DFT results

compound	space group	case	theory	remark	result	lab value
monoclinic Zn₃CdO₄	Pm	-	AM05	-	volume 12.9 Å³ per atom	-
MoSSe	P3m1	neutral Se vacancy (site 3 of 4), 36-atom cell	GFN1-xTB (tight binding)	doubtful: it relaxed to a cell whose proportions differ from the given one's by over 8%	computed gap between filled and empty levels 0.076 eV	-
tetragonal MnTiBa₂Sb₄	I4̄m2	(100) surface, 4.4 Å thick film	DFT-PBE	doubtful	magnetic moment 0.61 μB per atom	-
2H-tungsten(IV) telluride	-	nanosheet, layer count 4	DFT-PBE	-	electron affinity 3.71 eV	-
PtRhCo4Ni2Al8	I4/mmm	-	DFT (LDA)	doubtful: it includes the strain energy of another functional's geometry	energy of mixing from RhCo2NiAl4 and PtCo2NiAl4 in the P4/mmm structure 0.880 meV/atom	-
rhombohedral Na₂ClBr	R3̄m	(112̄0) surface, 11.9 Å thick film	DFT-r2SCAN	-	electron affinity 1.63 eV	-
tetragonal GaInTl₂Se₄	I4̄2m	-	MACE-MPA-0 (machine-learned potential)	-	highest zone-centre vibration of the computed cell 229.3 cm⁻¹; energy of mixing from TlInSe2 and TlGaSe2 in the I4/mcm structure -0.437 meV/atom	-
rhombohedral V₂CSi	R3̄m	(112̄0) surface, 7.2 Å thick film	DFT-PBEsol	-	work function 3.96 eV	-
Sc2O3	R-3c	-	DFT-r2SCAN	-	computed band gap 4.74 eV	Sc2O3 (Ia-3): band gap = 5.7 eV
orthorhombic ruthenium diboride	Pmmn	-	DFT-r2SCAN	-	density of states within about 0.2 eV of the Fermi level 0.193 states/eV per atom	-
In₅Mg	-	(101̄0)-cut slab, ~10 Å slab cut parallel to {11-20} of the hexagonal parent structure, with Cd occupying the outermost In sites	DFT-PBE	-	mean distance to the nearest neighbour 3.076 Å; height between the outermost atoms 7.764 Å; distance from a replaced site to the nearest atom of the rest of the film 3.009 Å	-
monoclinic Ga₃AlIn₄S₄Se₄	Pm	-	PBE+D3(BJ)	-	density 4.679 g/cm³; mean distance to the nearest neighbour 2.478 Å; lattice constant a 6.602 Å; lattice constant b 3.817 Å; lattice constant c 16.05 Å; β of the conventional cell 90.06 °	-